Simulation summary

Q: What does PBEsol on r2SCAN geometries give for vacancy-mediated migration of Ru in NiAl (Pm-3m) (from substitutional Ru on the Al sublattice plus an Al vacancy, the most stable pair having Ru on an Ni site) (remark: not checked against measurements; a lower, disordered structure isn't counted; an upper bound; activation energies built on it missed their lab check)?
A: The barrier to long-range 3D migration is 2.12 eV and the maximum saddle-point energy of the dopant-moving jumps, with the lowest dopant–vacancy pair as zero is 1.15 eV.

Q: What does GGA-PBEsol give for Ni migration by the vacancy mechanism in rock-salt TiN (Fm-3m) (path: the lowest for long-range travel, on Ti's site, paired with a vacancy of Ti) (remark: not checked against measurements)?
A: The activation energy for migration is 2.66 eV, the migration volume ΔV_m = ∂E_m/∂P is 5.1 Å3, the rate of change of the diffusion barrier with equibiaxial tensile strain in the (001) plane, lowest value over orientations is -218 meV/%, the strain derivative of the migration barrier for biaxial strain in the (001) plane (tensile positive), maximum over orientations is -106 meV/%, the min. dE_m/dε over orientations (uniaxial stress ∥ [100], tensile ε > 0) is -103 meV/% and the (∂E_m/∂ε)_max over orientations, uniaxial stress along [100], tension positive is -10 meV/%.

Task: estimate the r²SCAN result for Re migration by the interstitial mechanism in Ta4N3 (I4/mmm) (vacancy-ordered rock-salt structure) (remark: not checked against measurements; the ideal crystal is unstable in this method).
Answer: barrier to long-range 3D migration 2.83 eV and solution energy at the highest saddle point, relative to bulk Re 11.09 eV

Task: estimate the RPBE on r2SCAN geometries result for vacancy-mediated migration of Rh in Al (Fm-3m) (occupying the Al lattice site, associated with a missing Al atom) (remark: not checked against measurements).
Answer: barrier to long-range 3D migration 1.29 eV, maximum saddle-point energy of the dopant-moving jumps, with the lowest dopant–vacancy pair as zero 1.29 eV and vacancy–solute binding energy, positive for attraction -0.03 eV

Q: What does r²SCAN give for diffusion of the interstitial N along the Σ11 (113)[1-10] symmetric tilt grain boundary in L12 Al3Sc (remark: not checked against measurements)?
A: The migration energy barrier in the [1-10] direction is 1.04 eV, the migration energy barrier in the [33-2] direction is 1.64 eV, the lowest activation energy for migration along the boundary minus that in the bulk is -0.02 eV and the migration barrier in the easiest direction minus the bulk's, plus the segregation energy is -0.71 eV.

Q: What does PBEsol on r2SCAN geometries give for Co migration by the interstitial mechanism in TiSi2 (Cmcm) (axes a < c < b) (remark: not checked against measurements)?
A: The diffusion barrier along [100] is 3.70 eV, the upper estimate of the hopping barrier for two-dimensional migration within the (010) plane is 3.94 eV, the upper bound on the barrier to 3D long-range migration, E_m is 3.94 eV and the solution energy at the highest saddle point, relative to bulk Co is 3.33 eV.

Task: estimate the RPBE result for diffusion of the interstitial H along the coincidence interface of Si-terminated CoSi2(111) with Si-terminated 3C-SiC(111) (domain-matched at 9:13 surface unit cells, 13.9° twist, SiC carrying strains of 1.5% and 1.5%) (remark: the same calculation in r2SCAN missed its lab check; an idealized interface).
Answer: migration energy barrier in the [-101] direction 1.16 eV, migration energy barrier in the [1-21] direction 1.16 eV, lowest activation energy for migration along the boundary minus that in the bulk 0.95 eV and migration barrier in the easiest direction minus the bulk's, plus the segregation energy -0.10 eV

Task: estimate the GGA-PBEsol result for diffusion of the substitutional Ge–Ru-vacancy pair along the Σ3 (111)[1-10] STGB of CsCl-type RuAl (remark: not checked against measurements; a path might leave an antisite behind).
Answer: migration energy barrier in the [1-10] direction 2.26 eV, migration energy barrier in the [11-2] direction 2.26 eV, lowest activation energy for migration along the boundary minus that in the bulk -0.26 eV and migration barrier in the easiest direction minus the bulk's, plus the segregation energy -1.83 eV

Q: What does PBEsol on r2SCAN geometries give for vacancy-mediated migration of Be in Cu (Fm-3m) (occupying the Cu lattice site, associated with a missing Cu atom) (remark: not checked against measurements)?
A: The barrier to long-range 3D migration is 0.66 eV, the maximum saddle-point energy of the dopant-moving jumps, with the lowest dopant–vacancy pair as zero is 0.61 eV and the vacancy–solute binding energy, positive for attraction is 0.03 eV.

Q: What does optB86b-vdW on r2SCAN geometries give for Ag diffusion via vacancies in Ag (Fm-3m) (diffusion of the material's own atoms) (remark: not checked against measurements)?
A: The barrier to long-range 3D migration is 0.64 eV.

Task: estimate the rev-vdW-DF2 result for diffusion of the interstitial H in bulk θ-CuAl2 (remark: the same calculation in r2SCAN missed its lab check).
Answer: diffusion barrier 0.15 eV

Task: estimate the GGA-PBEsol result for Mo interstitial migration in ZrSiO4 (I4_1/amd) (path: the lowest for long-range travel along one line, charge +2) (remark: not checked against measurements).
Answer: activation energy for migration 1.03 eV and migration volume ΔV_m = ∂E_m/∂P 2.4 Å3